Calculated properties

[GGA-PBE] BaSrHfZrO6 [P2/m]: mean Zr–neighbor distance (6 nearest neighbors) = 2.107 Å, mean Hf–neighbor distance (6 nearest neighbors) = 2.099 Å